Computed values

Q: What does DFT-PBEsol give for a (101)-oriented surface of scheelite-type ZrGeO₄ (thickness t = 8.8 Å)?
A: The E_surf is 1.63 J m-2.

Task: estimate the DFT-r2SCAN result for the (001) surface of Ca2MgO3 (space group Immm) (19.5 Å film).
Answer: E_surf 1.60 J m-2

Q: What does DFT-r2SCAN give for a (110)-oriented surface of tungsten arsenide (WAs) (space group I4₁md) (thickness t = 3.5 Å)?
A: The E_surf is 1.41 J m-2.

Q: What does DFT-r2SCAN give for a (112̄0)-oriented surface of Zn₃MgSSe₃ (space group P3m1) (thickness t = 4.0 Å)?
A: The E_surf is 0.35 J m-2.

Q: What does DFT (LDA) give for a (001)-oriented surface of titanium molybdenum carbide (Ti₂MoC₃) (space group Pnma) (thickness t = 4.6 Å) (remark: doubtful: it includes the strain energy of another functional's geometry)?
A: The E_surf is 3.98 J m-2.

Q: What does r²SCAN+rVV10 give for the (010) surface of Sc2CoSiGe (space group C2/m) (5.9 Å film)?
A: The E_surf is 2.27 J m-2.

Task: estimate the DFT (LDA) result for the (311) surface of AuIn2 (space group Fm-3m) (5.9 Å film) (remark: doubtful: it includes the strain energy of another functional's geometry).
Answer: E_surf 0.99 J m-2

Q: What does HISS give for a (001)-oriented surface of calcium vanadium nitride (Ca₃VN₃) (space group Cmcm) (thickness t = 7.5 Å) (remark: doubtful: it includes the strain energy of another functional's geometry)?
A: The E_surf is 1.00 J m-2.

Task: estimate the TM result for a (100)-oriented surface of magnesium mercury selenide (MgHgSe₂) (space group Pna2₁) (thickness t = 3.7 Å) (remark: doubtful: it includes the strain energy of another functional's geometry).
Answer: E_surf 0.32 J m-2

Task: estimate the DFT-HSE06 result for a (010)-oriented surface of Ga₃NAsSb (space group Cm) (thickness t = 7.6 Å) (remark: doubtful: it includes the strain energy of another functional's geometry).
Answer: E_surf 0.35 J m-2

Task: estimate the DFT-PBEsol result for the (10-10) surface of Ru2Ir (space group P-3m1) (4.7 Å film).
Answer: E_surf 3.10 J m-2

Task: estimate the DFT-PBEsol result for a (101)-oriented surface of Ir₄Cu intermetallic (space group I4/m) (thickness t = 6.4 Å).
Answer: E_surf 3.22 J m-2

Task: estimate the DFT-HSE06 result for the (100) surface of Pt4Zn3Ga (space group I4/mmm) (6.0 Å film) (remark: doubtful: it includes the strain energy of another functional's geometry).
Answer: E_surf 1.60 J m-2

Task: estimate the CHGNet 0.3.0 (machine-learned potential) result for the (010) surface of Be2HgZnSe4 (space group Cm) (7.7 Å film).
Answer: E_surf 0.17 J m-2

Task: estimate the MACE-MPA-0 (machine-learned potential) result for a (110)-oriented surface of MnCo₅Ga₄ intermetallic (space group P4/mmm) (thickness t = 8.0 Å).
Answer: E_surf 1.63 J m-2

Task: estimate the DFT-PBEsol result for a (010)-oriented surface of HgBa₂AsSb (space group P2₁/m) (thickness t = 14.1 Å).
Answer: E_surf 0.61 J m-2